Within DD-PBE0 on HSE06 geometries, a Ti–vacancy defect pair (Ti_Hf–v_Si) in hafnon (HfSiO4) (charge -1, spin 1/2, about C2v symmetry, nucleus: Ti with 6 O at 1.75 to 2.37 Å, part of the defect, 3.43 Å from the atom with the most spin) (remark: transition-metal guests' couplings missed their lab check) is found to have an isotropic HFCC of titanium-47 of 0.01 MHz and a ⁴⁷Ti anisotropic hyperfine coupling b (A∥ = a + 2b) of -0.08 MHz. Within HSE06 hybrid DFT, a substitutional Zn impurity at the Ti site (Zn_Ti) in anatase TiO2 (charge -1, spin 1/2, about C2v symmetry, nucleus: Ti with 6 O at 1.84 to 2.07 Å, 2.07 Å from the atom with the most spin, mean of 2 alike) (remark: this charge is never the stable one) is found to have an isotropic HFCC of titanium-47 of 3.42 MHz, a ⁴⁷Ti anisotropic hyperfine coupling b (A∥ = a + 2b) of -0.18 MHz, a nuclear quadrupole coupling constant CQ of ⁴⁷Ti of 18.7 MHz, a nuclear quadrupole coupling asymmetry η of 0.52, a spin-up minus spin-down electron count in the atom's Voronoi cell of -0.022 electrons and a spin-up minus spin-down s occupation in the atom's PAW sphere of -0.001 electrons. A Si–Ti defect pair (Si_Hf–Ti_Hf) in m-HfO2 (charge +1, spin 1/2, about C1 symmetry, nucleus: Ti with 6 O at 1.81 to 2.28 Å, part of the defect, 3.16 Å from the atom with the most spin) was studied in PBEsol on HSE06 geometries (remark: transition-metal guests' couplings missed their lab check; a lower, rearranged state exists), where its isotropic HFCC of titanium-47 equals 0.10 MHz and its ⁴⁷Ti anisotropic hyperfine coupling b (A∥ = a + 2b) equals -0.10 MHz. Within r2SCAN on HSE06 geometries, Ti on Al's site next to Y on Al's site in wurtzite AlN (space group P63mc) (charge 0, spin 1/2, about Cs symmetry, nucleus: Ti with 4 N at 1.96 to 2.05 Å, part of the defect and with the most spin) (remark: transition-metal guests' couplings missed their lab check; much of the isotropic part may be the PAW potential's error; the orbital term is left out, and may be large; in a test radical the isotropic part was over 25% off the all-electron value) is found to have an isotropic HFCC of titanium-47 of 18.5 MHz.